Calculated properties

Be-doped 3C-SiC (F-43m, 7.6×10²⁰ cm⁻³, 1.56% of Si sites substituted) (periodic dopant array, charge state q = 0, cell fixed to the undoped r2SCAN lattice, local symmetry 3m, no SOC) was studied in r2SCAN meta-GGA (remark: the same calculation in HSE06 missed its lab check; another form is close in energy, and other methods may prefer it), where its calculated Eg(doped) − Eg(undoped), taken between host-like band edges equals -0.011 eV. Within r2SCAN meta-GGA, an O atom (bonded to 1 Ga and 3 Zn; 2.55 Å from the defect) at an O vacancy with one H 2.1 Å away (charge -1; as H on metal; the missing O was bonded to 1 Ga and 3 Zn; the metals nearest to the vacant site are Ga at 1.5 Å, Zn at 1.7 Å, Zn at 1.8 Å, Zn at 2.0 Å and Zn at 3.3 Å) in amorphous In-Ga-Zn-O (In:Ga:Zn = 1:1:2) (remark: such values missed their lab check; a learned potential made the glass; it may ionize in a larger cell; metals trap two of the electrons, and in HSE06 such forms are almost never as stable as charge +1) is found to have a C_Q(¹⁷O) of -2.82 MHz and an electric field gradient asymmetry parameter of 0.63. Within r2SCAN ΔSCF on r2SCAN+rVV10 geometries, a Ru atom (bonded to 2 O of the surface) of the adsorbed product of the step O-H* + O-Ru(C5H5)* → (O)2Ru* + CpH (earlier: RuCp2 binds at O-H and loses Cp as CpH) on OH-terminated amorphous SiO2 (4.1 OH nm⁻²) (adsorbate coverage of 0.69 per nm²) (remark: not checked against measurements; one small patch, and a learned potential made the glass; the surface is metastable, as it has a lower form; the product may have lower forms; about the mean of a spin-split line; functionals disagree widely; less sure for a transition metal in a compound) is found to have an initial-state part of the Ru 3d5/2 shift (relative to Ru bonded to 10 C in gaseous RuCp2) of 3.01 eV. perovskite BaTiO3 with 4 Ba replaced by Ca and 4 Ti by Zr in a supercell of 8 formula units (single quasirandom configuration, fully relaxed at zero pressure) was studied in HSE06 on r2SCAN+rVV10 geometries (remark: not checked against measurements; the perovskite cell's tilts and polarity may come from its cation order), where its E − 0.5 E(perovskite BaTiO3) − 0.5 E(perovskite CaZrO3) equals 162.3 meV per formula unit. Within r2SCAN meta-GGA, Zn(i) in tantalum diboride (P6/mmm) (remark: not checked against measurements; the ideal crystal is unstable in this method; it pushes an atom of B off its site) is found to have an E_sol(Zn) vs. bulk Zn of 7.41 eV. The Mg(Hf)-Mg(Hf) associate in monoclinic hafnia (q = -2) was studied in r2SCAN meta-GGA, where its net Bader charge of one oxygen atom located 1.2 Å from the centre of the defect equals -1.42 e, its net Bader charge of one oxygen atom located 1.9 Å from the centre of the defect equals -0.73 e, its net Bader charge of one oxygen atom located 2.4 Å from the centre of the defect equals -1.34 e, its net Bader charge of one oxygen atom located 2.7 Å from the centre of the defect equals -1.38 e, its net Bader charge of one oxygen atom located 2.9 Å from the centre of the defect equals -1.35 e and its average Bader charge of 2 O atoms 3.0 Å from the defect center equals -1.35 e. Within B3LYP-D4/C-PCM, the first transition state for breaking the Mo-N bond of the cluster MoO2(OH)-NHMoO2OH (modelling the oxidised surface of molybdenum nitride) with HF in water (3 further explicit waters, etchant at 1 mol/L, a path on which the metal first binds the new group; at this point: Mo-F forms and H transfer) is found to have a Mo–N distance to the leaving group of 2.084 Å, a magnitude of the imaginary vibrational frequency of 40 cm-1, a forming Mo–F bond distance of 3.160 Å and a ∠(incoming group···central atom–leaving group) of 65 deg. the first transition state in the aqueous cleavage of the Ge-Si bond of Ge(OH)3-SiH3 (a cluster model of SiGe) by OH⁻ with N(CH3)4⁺ (3 further explicit waters, etchant at 1 mol/L, its parts already together, associative path; at this point: Ge-O forms) was studied in B3LYP-D4/C-PCM, where its Ge–Si distance to the leaving group equals 2.383 Å, its magnitude of the imaginary vibrational frequency equals 83 cm-1, its forming Ge–O bond distance equals 2.567 Å and its ∠(incoming group···central atom–leaving group) equals 76 deg. An In atom (bonded to 6 O at 2.09 to 2.53 Å) in indium zinc oxide (amorphous, 1 In per 2 Zn) (defect-free, melt-quenched sample 7) was studied in r2SCAN with semicore states (remark: such values missed their lab check, which had only other elements; a learned potential made the glass), where its quadrupole coupling constant C_Q of ¹¹⁵In equals 394 MHz. Within r2SCAN+rVV10//rev-vdW-DF2, PF* → F* + P* on Al-terminated NiAl(100) (remark: not checked against measurements) is found to have a reaction energy with each species adsorbed separately of -1.99 eV. Within binary-encounter-Bethe (BEB) theory on G0W0 levels//ωB97X-D3(BJ), gaseous C6F5 (name: pentafluorophenyl radical) (remark: this method missed its lab check) is found to have a peak electron-impact total ionization cross section (TICS) of 15.3 Å². Within r2SCAN meta-GGA, Os at the Cu/β-Si3N4 coincidence phase boundary, (111) plane of Cu against (0001) plane of β-Si3N4 (substitutional at the most loosely packed Cu site, 0.50 nm² per solute, 9:1 supercell matching, rotation 0°, in-plane strain in Si3N4 of -0.3% and -0.3%) (remark: not checked against measurements; an idealized interface, with no sites tried inside the Si3N4) is found to have an E_seg relative to a substitutional site in bulk Cu (negative if bound) of 0.52 eV.